TASK predicts that a near-interface O vacancy with N incorporated in an amorphous Al2O3/bixbyite In2O3(001) stack (in the amorphous Al2O3, 5.2 Å away from interface 1) (remark: one site in one model; shallow levels aren't counted; the passivant doesn't stay bonded at the defect; the defect moves or rebonds away from this site; includes a wider rearrangement of the stack; a more oxidized form may be more stable; its depth differs with its charge) has a q_stable (E_F = E_VBM of bixbyite In2O3) of 5 e.